Task: estimate the r2SCAN result for an In atom (bonded to 5 O at 2.03 to 2.13 Å) in amorphous InGaO_x (In/Ga = 2/1) (defect-free, quenched sample 5) (remark: such values missed their lab check, which had only other elements; a learned potential made the glass).
Answer: ¹¹⁵In quadrupolar coupling constant C_Q 139 MHz and EFG asymmetry parameter η 0.61

Task: estimate the r2SCAN result for an In atom (bonded to 5 O; to 6 O without the defect; 2.66 Å from the defect) at interstitial H (charge +1; as a hydroxyl; nearest metals In at 2.7 Å, In at 2.7 Å, In at 2.9 Å, Zn at 3.1 Å and In at 3.1 Å) in non-crystalline In–Ga–Zn oxide with [In]:[Ga]:[Zn] = 10:1:1 (remark: such values missed their lab check, which had only other elements; a learned potential made the glass).
Answer: ¹¹⁵In quadrupolar coupling constant C_Q 238 MHz and EFG asymmetry parameter η 0.19